Calculated properties

thermal (non-plasma) ALD of Ni onto Ni(111) with sequential Ni(tmeda)Cl2 and Zn(C2H5)2 exposures, Ni(tmeda)Cl2 first, doses: 10 Pa for 2 s then 100 Pa for 10 s, with 5 s purges, tmeda: tetramethylethylenediamine by a mean-field microkinetic model on optB88-vdW//rev-vdW-DF2 (worse than guessing on published processes) (remark: this model missed its lab check; the model has no sink for the precursor's carbon, so any that stays limits growth; no growth of Ni, with solid C favoured; that may be false, as this functional puts deposition too far uphill; a gap in growth may be false, as a full layer can jam in the model) -> net GPC (Ni, 400 °C) 0.063 atoms/nm²
three-step thermal ALD of NiSi on Ni/Si-terminated NiSi(111) (Ni(CH2CHCH2)Cp pulse, then SiCl4, then H2), doses: 10 Pa for 2 s then 100 Pa for 10 s then 100 Pa for 10 s, with 5 s purges by a mean-field microkinetic model on rev-vdW-DF2 (worse than guessing on published processes) (remark: this model missed its lab check; the model has no sink for the precursor's carbon, so any that stays limits growth; no growth of NiSi, with solid C favoured; that may be false, as this functional puts deposition too far uphill) -> net GPC (Ni, 100 °C) 0.00 atoms/nm², net GPC (Si, 100 °C) 0.00 atoms/nm², net GPC (Ni, 200 °C) 0.053 atoms/nm², net GPC (Si, 200 °C) 0.027 atoms/nm²